formula & space group & functional & result \\
\hline
CaMgGa & Pnma & r²SCAN & volume 24.4 A^3/atom \\
LiTiRuGe & F-43m & PBEsol & net magnetic moment μ 0.00 μ_B/atom \\
Bi2Pt2Sr3I & #194 & r2SCAN+rVV10 & spin polarization P of the electric current (P < 0 for minority spin) 0.0 %; vF (rms) 4.64 10⁵ m/s; minimum plasma frequency over all directions 0.41 eV; ρ0λ 39.1 10⁻¹⁶ Ω m²; resistivity times electron mean free path along the axis where the product is smallest 26.9 10⁻¹⁶ Ω m²; resistivity × electron MFP, worst axis 428.3 10⁻¹⁶ Ω m² \\
CdAs2 & Pna21 & G0W0 from r2SCAN (with r2SCAN's spin-orbit coupling added) & calculated direct bandgap Eg,dir (G0W0 with SOC) 1.68 eV; calculated direct QP gap minus fundamental QP gap (G_0W_0, SOC included) 0.02 eV \\